Calculated properties

Crystal & Space group & System & Method & Remark & Result \\
\hline
ScCu$_{6}$O$_{8}$ & Fm-3m & neutral missing oxygen atom ($\mathrm{V_{O}}$), periodic cell with 30 atoms & HISS & - & DOS near E$_{F}$ (about ±0.4 eV) 0.296 states/eV per atom \\
Ca$_{2}$ScAg$_{3}$ & P4/mmm & - & r²SCAN & - & DOS near E$_{F}$ (about ±0.4 eV) 0.694 states/eV per atom \\
GaGeSb & P-3m1 & - & LDA & - & DOS near E$_{F}$ (about ±0.4 eV) 0.106 states/eV per atom \\
GeAs$_{5}$ & C2/m & - & r²SCAN & - & DOS near E$_{F}$ (about ±0.4 eV) 0.397 states/eV per atom \\
TaNbGe & Pnma & indium replacing germanium ($\mathrm{In_{Ge}}$), substitution level 1/8 & PBEsol & - & DOS near E$_{F}$ (about ±0.4 eV) 0.390 states/eV per atom \\
Mg7In & C2/m & Zn substituting for In, 1 in 4 & MS-B86bl & - & DOS near E$_{F}$ (about ±0.4 eV) 0.410 states/eV per atom \\
Y5Ni2Te & Fmmm & Se substituting for Te, 1 in 4 & SOGGA & - & DOS near E$_{F}$ (about ±0.4 eV) 0.993 states/eV per atom \\
CaCu2Zn3 & P6/mmm & Na substituting for Ca, 1 in 6 & HSEsol & - & DOS near E$_{F}$ (about ±0.4 eV) 0.362 states/eV per atom \\
Sc$_{4}$As$_{3}$Te & Cmmm & - & rev-vdW-DF2 & - & DOS near E$_{F}$ (about ±0.4 eV) 0.314 states/eV per atom \\
Hf$_{6}$NiSe$_{2}$ & P31m & neutral native nickel interstitial ($\mathrm{Ni_{i}}$), periodic cell with 27 atoms & r²SCAN & - & DOS near E$_{F}$ (about ±0.4 eV) 0.598 states/eV per atom \\
ScZr$_{3}$Ru$_{4}$ & R-3m & magnesium replacing scandium ($\mathrm{Mg_{Sc}}$), substitution level 1/4 & r²SCAN & - & DOS near E$_{F}$ (about ±0.4 eV) 0.304 states/eV per atom \\
SrNiSn$_{2}$Ge & I4mm & - & r2SCAN+rVV10 & - & DOS near E$_{F}$ (about ±0.4 eV) 0.309 states/eV per atom \\
BaIr$_{2}$ & P4$_{3}$32 & neutral oxygen interstitial ($\mathrm{O_{i}}$), periodic cell with 24 atoms & LAK & - & DOS near E$_{F}$ (about ±0.4 eV) 0.553 states/eV per atom \\
TcCl3 & C2/m & neutral Cl interstitial, 32-atom cell & vdW-DF-cx & - & DOS near E$_{F}$ (about ±0.4 eV) 0.668 states/eV per atom \\
ZnSn$_{4}$ & C2/c & neutral argon interstitial ($\mathrm{Ar_{i}}$), periodic cell with 30 atoms & HSE06 & doubtful: the cells may differ in a second way, such as a distortion that only some of them made, so their differences needn't come from the stated change & DOS near E$_{F}$ (about ±0.4 eV) 0.388 states/eV per atom \\
Co$_{5}$Ir$_{7}$ & Cmmm & - & HSEsol & doubtful: the cell isn't fully relaxed & DOS near E$_{F}$ (about ±0.4 eV) 0.642 states/eV per atom; spin polarisation of the electronic states near the Fermi level 2.23 %; maximum site-projected spin moment 2.212 Bohr magnetons \\
Pt$_{2}$NiCuAl$_{6}$ & P3m1 & zinc replacing aluminum ($\mathrm{Zn_{Al}}$) (next to 3 Cu and 3 Pt), substitution level 1/24 & r2SCAN+SOC & - & DOS near E$_{F}$ (about ±0.4 eV) 0.196 states/eV per atom \\
ordered Sn$_{0.25}$Si$_{0.25}$Ge$_{0.5}$ & P3m1 & neutral germanium-on-silicon antisite defect ($\mathrm{Ge_{Si}}$) (next to 1 Ge and 3 Si), periodic cell with 32 atoms & r²SCAN & doubtful & DOS near E$_{F}$ (about ±0.4 eV) 0.154 states/eV per atom \\
MgZr$_{2}$Pt & P4mm & - & vdW-DF3-opt2 & - & DOS near E$_{F}$ (about ±0.4 eV) 0.594 states/eV per atom \\
Hf2Ni9As & P4/mmm & - & r²SCAN & - & DOS near E$_{F}$ (about ±0.4 eV) 0.437 states/eV per atom \\
La$_{2}$Pt$_{3}$AgSn$_{4}$ & P-4m2 & neutral missing platinum atom ($\mathrm{V_{Pt}}$) (5-fold site), periodic cell with 30 atoms & HSE06 & - & DOS near E$_{F}$ (about ±0.4 eV) 0.373 states/eV per atom \\
Nb2WMo4 & R3m & Cr substituting for Mo (next to 4 Mo and 4 Nb), 1 in 16 & BEEF-vdW & - & DOS near E$_{F}$ (about ±0.4 eV) 0.542 states/eV per atom \\
In$_{4}$Ga$_{2}$N$_{5}$As & P1 & lead replacing gallium ($\mathrm{Pb_{Ga}}$) (4-fold site), substitution level 1/4 & PBEsol & - & DOS near E$_{F}$ (about ±0.4 eV) 0.075 states/eV per atom \\
W$_{2}$Sn$_{2}$Te$_{3}$S$_{5}$ & P1 & - & HSEsol & doubtful: the cells may differ in a second way, such as a distortion that only some of them made, so their differences needn't come from the stated change & DOS near E$_{F}$ (about ±0.4 eV) 0.323 states/eV per atom \\
Ta$_{5}$TiC$_{5}$Si & Cm & - & PBEsol & - & DOS near E$_{F}$ (about ±0.4 eV) 0.329 states/eV per atom; arithmetic mean of the Voigt and Reuss shear moduli 111.9 GPa; E$_{Hill}$ 279.0 GPa; isotropic Poisson ratio (VRH) 0.246 \\
TaNbMo$_{4}$P$_{6}$ & P-6m2 & antimony replacing phosphorus ($\mathrm{Sb_{P}}$) (next to 3 Mo and 3 Ta), substitution level 1/18 & r2SCAN+SOC & - & DOS near E$_{F}$ (about ±0.4 eV) 0.439 states/eV per atom \\
RhNiCu$_{2}$ & R-3m & - & r²SCAN & - & DOS near E$_{F}$ (about ±0.4 eV) 0.974 states/eV per atom; spin polarisation of the electronic states near the Fermi level -37.87 %; maximum site-projected spin moment 0.532 Bohr magnetons \\
HfAuIn & P-6m2 & germanium replacing indium ($\mathrm{Ge_{In}}$), substitution level 1/12 & r2SCAN+SOC & doubtful & DOS near E$_{F}$ (about ±0.4 eV) 0.416 states/eV per atom \\
Li$_{2}$NiCuO$_{4}$ & P2/m & platinum replacing nickel ($\mathrm{Pt_{Ni}}$), substitution level 1/4 & BLYP & - & DOS near E$_{F}$ (about ±0.4 eV) 0.196 states/eV per atom \\
Mg$_{4}$Pd$_{5}$Au$_{4}$ & C2/m & mercury replacing gold ($\mathrm{Hg_{Au}}$) (site 1 of 2), 12.5% Hg doping & HSE06 & - & DOS near E$_{F}$ (about ±0.4 eV) 0.279 states/eV per atom \\
FeBiO$_{4}$ & Cmmm & neutral native oxygen interstitial ($\mathrm{O_{i}}$), periodic cell with 24 atoms & PBEsol & - & DOS near E$_{F}$ (about ±0.4 eV) 0.422 states/eV per atom; spin polarisation of the electronic states near the Fermi level -31.81 %; M$_{tot}$ per cell 8.807 Bohr magnetons; maximum site-projected spin moment 1.830 Bohr magnetons \\
SnGe$_{5}$ & Pmm2 & neutral missing tin atom ($\mathrm{V_{Sn}}$), periodic cell with 24 atoms & HSE06 & - & DOS near E$_{F}$ (about ±0.4 eV) 0.174 states/eV per atom \\